gaseous SnH3Et, name: ethyltrihydridotin / r2SCAN-D4//ωB97X-D3(BJ) (remark: not checked against measurements) / vertical ionization energy: 9.69 eV / adiabatic ionization energy (the cation is in loosely held pieces): 8.41 eV
gaseous WS, name: tungsten monosulfide / B2GP-PLYP-D3(BJ)//ωB97X-D3(BJ) (remark: not checked against measurements; includes a large, rough spin-orbit shift; a ground state's spin is unsure; spin-contaminated) / vertical ionization energy: 7.54 eV / adiabatic ionization energy: 7.52 eV
gaseous SiH3(NCO), name: (isocyanato)silane / r2SCAN-D4//ωB97X-D3(BJ) (remark: not checked against measurements) / vertical ionization energy: 10.73 eV / adiabatic ionization energy: 10.53 eV
gaseous ReO3F, name: fluorotrioxorhenium / ωB97M-V//ωB97X-D3(BJ) (remark: not checked against measurements) / vertical ionization energy: 12.61 eV / adiabatic ionization energy: 12.25 eV / adiabatic electron affinity: 1.94 eV
gaseous Ti(OH)3, name: trihydroxotitanium / B2GP-PLYP-D3(BJ)//ωB97X-D3(BJ) (remark: not checked against measurements) / vertical ionization energy: 7.52 eV / adiabatic ionization energy: 7.28 eV / adiabatic electron affinity: 0.18 eV / anion vertical detachment energy: 0.93 eV
gaseous TeH(NEtMe), name: (ethylmethylamido)hydridotellurium / PBE0-D3(BJ)//ωB97X-D3(BJ) (remark: not checked against measurements) / vertical ionization energy: 8.18 eV / adiabatic electron affinity (the anion is in loosely held pieces): 0.79 eV / anion vertical detachment energy (the anion is in loosely held pieces): 2.34 eV
gaseous RhH(chd), name: (1,3-cyclohexadiene)hydridorhodium / PBE0-D3(BJ)//ωB97X-D3(BJ) (remark: not checked against measurements) / vertical ionization energy: 7.30 eV / adiabatic ionization energy (the cation is rearranged): 6.41 eV / vertical electron affinity: 0.39 eV / adiabatic electron affinity: 0.76 eV / anion vertical detachment energy: 0.98 eV
gaseous HCOOMe, name: methyl formate / B2GP-PLYP-D3(BJ)//ωB97X-D3(BJ) / vertical ionization energy: 11.12 eV / adiabatic ionization energy: 10.72 eV
gaseous BHMeCl, name: chloro(methyl)borane / r2SCAN-D4//ωB97X-D3(BJ) (remark: this method's mean absolute error is over its lab check's limit) / vertical ionization energy: 10.69 eV
gaseous RuBr(CO)4, name: bromotetracarbonylruthenium / PBE0-D3(BJ)//ωB97X-D3(BJ) (remark: not checked against measurements) / vertical ionization energy: 7.89 eV / adiabatic ionization energy: 7.61 eV / vertical electron affinity: 2.20 eV / adiabatic electron affinity: 2.79 eV / anion vertical detachment energy: 3.76 eV
gaseous WClBr2, name: dibromochlorotungsten / PBE0-D3(BJ)//ωB97X-D3(BJ) (remark: not checked against measurements) / vertical ionization energy: 8.23 eV / vertical electron affinity: 1.56 eV / adiabatic electron affinity: 1.96 eV / anion vertical detachment energy: 2.61 eV
gaseous Co(EtCp), name: (ethylcyclopentadienyl)cobalt / B2GP-PLYP-D3(BJ)//ωB97X-D3(BJ) / vertical ionization energy: 6.85 eV